First-principles data

formula, symmetry, case, method, remark, result
breaking of the Si-O bond of SiH3-OH with H3PO4 as the aqueous etchant, -, "with 3 extra explicit water molecules and 1 M etchant, via an associative route", ωB97M-V/SMD//B3LYP-D4, "this method missed its lab check; no saddle was found, so a constrained structure stands in for it", G(TS2) − G(separated reactants) for the Si–O bond-breaking step at 25 °C 32.3 kJ/mol
WC, P-6m2, "Ru on C's site, rich limits set by the pure elements or spontaneous vacancies, ignoring other compounds", optB86b-vdW on r2SCAN geometries, not checked against measurements, "solution energy of Ru under W-rich conditions, relative to bulk Ru 7.30 eV; solution energy of Ru under C-rich conditions, relative to bulk Ru 7.79 eV"
zinc-blende gallium phosphide, "F-43m, no. 216", "point defect V_P, charge +2, spin 1/2, about C3v symmetry, nucleus: Ga with 4 P at 2.35 to 2.40 Å, 3.66 Å from the atom with the most spin, mean of 6 alike", HSE06 hybrid DFT, this charge is never the stable one; the isotropic part lacks core polarization, Fermi contact term for ⁶⁹Ga 23.3 MHz; ⁶⁹Ga anisotropic hyperfine parameter b (A∥ = a + 2b) 1.44 MHz
bond scission in CHC* to give CH* and C* on a β-Mo2N(001) slab terminated by Mo and N atoms, -, -, RPBE//rev-vdW-DF2, not checked against measurements, reaction energy at infinite separation of the adsorbed species -1.10 eV